Computed values

- Ta2La3N6 (1 0 1) surface (space group I4/mmm): r2SCAN WF 2.45 eV
- Ga2ZnSc (1 0 1) surface (space group P4/mmm): LDA WF 4.23 eV
- L12 Ni3Ge (2 2 1) surface (space group Pm-3m), no spin: PBEsol WF 4.75 eV
- Pd7Sr3B2 (10-14) surface (space group R-3m): r2SCAN WF 2.98 eV
- La5Ga2Bi (space group I4/mcm), (001) surface: r2SCAN+rVV10 WF 3.36 eV
- In5Co2Zr4 (1 0 0) surface (space group P2/m): r2SCAN WF 4.48 eV
- Tb2AgSi3 (space group Fmmm), (111) surface: r2SCAN WF 4.05 eV
- BeIr2Si (1 0 0) surface (space group Fm-3m): r2SCAN WF 4.66 eV